Calculated properties

| compound | symmetry | method | average volume per atom [A^3/atom] |
|---|---|---|---|
| Mn2PrNaO6 | Imm2, No. 44 | r2SCAN | 10.4 |